DFT results

According to r2SCAN+rVV10, Pa1 Rb1 S2 Se1 (P4/mmm, #123) has an effective mass of electrons in the (001) plane of 3.8 m0 and an electron effective mass m_e* along the c direction of 5.8 m0.
According to r2SCAN+rVV10, Cs2 Pt1 Te2 (Immm, #71) has a m_e*[100] of 0.40 m0, an electron effective mass along b of 0.65 m0 and an electron effective mass m_e* along the c direction of 3.5 m0.
According to r2SCAN+U, Fe1 O6 V2 (C2/m, #12) has an electron effective mass along b of 2.5 m0 and a m_e*[100] of 8.2 m0.
At the r2SCAN+rVV10 level, YMgInTe3 (Cmcm) shows an electron effective mass along b of 0.43 m0, a m_e*[100] of 0.45 m0 and an electron effective mass m_e* along the c direction of 2.6 m0.
At the r2SCAN+rVV10 level, C28H22Cl4O4 (P-1) shows an electron effective mass at 5° from the a axis of 0.65 m0 and an effective mass m_n* for electrons 9° away from the c axis of 3.3 m0.
According to DFT (r2SCAN), ordered Sr0.5Ca0.5O (I4_1/amd, #141) has an effective mass of electrons in the (001) plane of 0.45 m0 and an electron effective mass m_e* along the c direction of 1.1 m0.
At the r2SCAN+U level, nickel(II) aluminate (NiAl2O4) (Cm, #8) shows an electron effective mass along b of 6.9 m0.
According to r2SCAN+U, In1 Mg2 Mo1 O6 (P1, #1) has a conduction-band effective mass 7° off the bc-plane normal of 1.2 m0, an effective mass m_n* for electrons 2° away from the c axis of 1.8 m0 and an effective mass of electrons (13° from the normal to the a–c plane) of 2.1 m0.
According to DFT (r2SCAN), strontium yttrium tantalate (Sr2YTaO6) (P2_1/c, #14) has an electron effective mass at 5° from c* of 0.86 m0, an electron effective mass along b of 0.88 m0 and an electron effective mass at 5° from the a axis of 1.0 m0.
According to r2SCAN+U+rVV10, Cl5 Mn1 Pb1 (C2/c, #15) has an electron effective mass m_e* at 11° to [10−1] of 6.1 m0, an electron effective mass along b of 7.1 m0 and an electron effective mass m_e* at 7° to [101] of 33 m0.
According to r2SCAN+U, Fe2 La1 O6 Sn1 (P1, #1) has an electron effective mass m_e* at 8° to [1−10] of 0.98 m0, an electron effective mass m_e* at 8° to [110] of 0.99 m0 and an effective mass of electrons along the ab-plane normal of 7.1 m0.
At the r2SCAN+rVV10 level, H7 N2 O4 P1 (P2_12_12_1, #19) shows an electron effective mass m_e* along the c direction of 0.55 m0, a m_e*[100] of 0.63 m0 and an electron effective mass along b of 1.4 m0.
According to r2SCAN+rVV10, Al1 P3 Sr3 (Pnma, #62) has an electron effective mass along b of 0.19 m0, a m_e*[100] of 0.71 m0 and an electron effective mass m_e* along the c direction of 1.1 m0.
According to r2SCAN+rVV10, Ag2 Cu1 Ta1 Te4 (P-42m, #111) has an effective mass of electrons in the (001) plane of 1.2 m0 and an electron effective mass m_e* along the c direction of 0.84 m0.
According to r2SCAN+rVV10, As1 Ca1 La1 Te1 (R3m, #160) has an effective mass of electrons in the (001) plane of 0.38 m0 and an electron effective mass m_e* along the c direction of 0.37 m0.
At the r2SCAN+U level, Fe-I boracite (Fe3B7O13I) (R3c, #161) shows an effective mass of electrons in the (001) plane of 28 m0 and an electron effective mass m_e* along the c direction of 42 m0.
At the r2SCAN+rVV10 level, C18H28Br2 (P-1, #2) shows an effective mass m_n* for electrons 13° away from the c axis of 2.9 m0, an electron effective mass m_e* at 16° to [1−10] of 5.3 m0 and an effective mass of electrons (20° from the normal to the a–c plane) of 8.7 m0.
According to r2SCAN+rVV10, Cs2 Pd1 Sb2 (Cmcm, #63) has a m_e*[100] of 0.43 m0, an electron effective mass m_e* along the c direction of 0.82 m0 and an electron effective mass along b of 1.4 m0.
According to r2SCAN+rVV10, As4 H10 Mg1 O16 (P-1, #2) has an electron effective mass m_e* at 26° to [111] of 0.48 m0, an electron effective mass m_e* at 23° to [1−11] of 0.52 m0 and an electron effective mass m_e* at 11° to [10−1] of 0.54 m0.
At the r2SCAN+rVV10 level, H2 I1 Rb3 (P-3m1, #164) shows an effective mass of electrons in the (001) plane of 0.60 m0 and an electron effective mass m_e* along the c direction of 0.43 m0.
At the r2SCAN+rVV10 level, Hf1 Nd2 Rb2 S6 (C2/m, #12) shows an electron effective mass along b of 0.41 m0, an electron effective mass m_e* at 14° to [101] of 0.92 m0 and an electron effective mass m_e* at 5° to [10−1] of 2.1 m0.
According to r2SCAN+rVV10, CsRbNaAs (P-3m1) has an effective mass of electrons in the (001) plane of 0.17 m0 and an electron effective mass m_e* along the c direction of 0.23 m0.
According to r2SCAN+U, orthorhombic perovskite neodymium cobalt oxide has an electron effective mass m_e* along the c direction of 0.96 m0, an electron effective mass along b of 1.0 m0 and a m_e*[100] of 1.0 m0.
At the r2SCAN+U level, Co2 Mg1 Na3 O6 (C2, #5) shows an electron effective mass m_e* at 2° to [101] of 3.3 m0, an electron effective mass along b of 9.7 m0 and an electron effective mass m_e* at 7° to [10−1] of 20 m0.